DFT results

| Compound | Space group | System | Functional | Remark | Result |
|---|---|---|---|---|---|
| tetragonal In1 Pd2 Th2 | P4/mbm, tetragonal | - | PBEsol | - | near-Fermi-level density of states (DOS, window half-width ≈ 0.2 eV) 0.750 states/eV per atom; shear modulus (VRH average) 35.99 GPa; Young's modulus (Voigt–Reuss–Hill average) 97.58 GPa; elastic stiffness c11 150.1 GPa; elastic stiffness c12 82.56 GPa; elastic stiffness c13 100.2 GPa |
| Ni3B | Cmcm | (100) surface, 4.1 Å film | HSE06 | - | near-Fermi-level density of states (DOS, window half-width ≈ 0.2 eV) 0.405 states/eV per atom |
| cubic Hf1 Mn2 Nb1(110) surface | Fm-3m, cubic | 4.3 Å thick layer | r2SCAN | - | near-Fermi-level density of states (DOS, window half-width ≈ 0.2 eV) 0.854 states/eV per atom; spin polarization near the Fermi level -14.49 %; highest spin moment of any atom 2.760 μ_B |
| Ta4PtNi | P4/mcc | (101) surface, 5.9 Å film | r2SCAN+rVV10 | - | near-Fermi-level density of states (DOS, window half-width ≈ 0.2 eV) 1.028 states/eV per atom |
| hexagonal Au2 Cu1 Sc3 Zn3 | P-62m, hexagonal | - | PBEsol | - | near-Fermi-level density of states (DOS, window half-width ≈ 0.2 eV) 0.629 states/eV per atom |
| hexagonal close-packed Sn(10-10) surface | - | 11.7 Å thick layer | HSE03+SOC | doubtful | near-Fermi-level density of states (DOS, window half-width ≈ 0.2 eV) 0.553 states/eV per atom |
| trigonal Al6 Co1 Cu2 Ru1 | P3m1, trigonal | - | WC | - | near-Fermi-level density of states (DOS, window half-width ≈ 0.2 eV) 0.345 states/eV per atom |
| monoclinic Nb8 Ta3(001) surface | C2/m, monoclinic | 18.6 Å thick layer | SOGGA | - | near-Fermi-level density of states (DOS, window half-width ≈ 0.2 eV) 1.368 states/eV per atom |
| tetragonal Sc3 Y4 | I4/mmm, tetragonal | - | PBEsol | - | near-Fermi-level density of states (DOS, window half-width ≈ 0.2 eV) 1.672 states/eV per atom; shear modulus (VRH average) 23.45 GPa; Young's modulus (Voigt–Reuss–Hill average) 60.12 GPa; elastic stiffness c11 83.35 GPa; elastic stiffness c12 14.77 GPa; elastic stiffness c13 39.05 GPa |
| Hf2WSi2 | P4/mbm | - | optPBE-vdW | - | near-Fermi-level density of states (DOS, window half-width ≈ 0.2 eV) 0.296 states/eV per atom |
| SrPt2Ge | P63/mmc | (10-10) surface, 7.5 Å film | HSE06 | doubtful | near-Fermi-level density of states (DOS, window half-width ≈ 0.2 eV) 0.393 states/eV per atom |
| cubic Mg6 N1 Si2(111) surface | Fm-3m, cubic | 4.9 Å thick layer | PBEsol | doubtful | near-Fermi-level density of states (DOS, window half-width ≈ 0.2 eV) 0.418 states/eV per atom |